r²SCAN ΔSCF on r²SCAN+rVV10 geometries predicts that a surface Co atom (bonded to 9 Co, and to Ga of the adsorbate; level with the adsorbate-free surface's top heavy atom; one of 2 alike) beside intact adsorbed GaMe3 on pristine cobalt (0001) substrate (θ = 1.19 nm⁻²) (remark: its lab check passed, but had no case like this; at best metastable, as a reacted form is lower; about the mean of a spin-split line) has a cobalt 2p3/2 core-electron binding energy shift (ΔCEBE) from the same level in the substrate of -0.09 eV, an initial-state component of the Co 2p3/2 binding energy shift with respect to the substrate line of -0.12 eV and a Co 2p3/2 XPS shift due to final-state effects, measured from the substrate's own peak of 0.03 eV.